{"formula": "Ge7Si", "sg": "R3m", "xc": "r2SCAN+SOC", "formation energy [eV/atom]": 0.0}
{"formula": "Zn2Cu", "sg": "P4/nmm", "xc": "DFT (r2SCAN)", "remark": "without LO-TO splitting", "highest zone-center phonon frequency [cm-1]": 220}